Cd₂Mg₂S₂TeSe (Cmm2) / PBE0@PBE / calculated electronic band gap: 2.83 eV